Formula  Symmetry  System  Method  Result
tetragonal Ta2Zr5  I4/mmm  -  PET-MAD-S 1.6 (machine-learned potential)  bulk modulus K 85 GPa
monoclinic Ba3Zn2P4  C2/m  -  r²SCAN+SOC  mean atomic volume 25.9 Å³/atom
hexagonal YHBrI  P6_3mc  -  HSE06+D3  cell length a 3.898 angstrom; lattice constant c 15.09 angstrom; mass per unit volume 4.962 g/cm^3; avg. NN distance rNN 2.625 angstrom; minimum first-shell distance around I 3.075 angstrom; longest I bond length in the first coordination shell 3.098 angstrom
trigonal ordered GaTe0.25S0.75  P3m1  -2.25% biaxial strain parallel to (0001)  rVV10  E(ε) − E(0) 8.908 meV per atom; mean in-plane normal stress in the tension-positive convention -2.681 GPa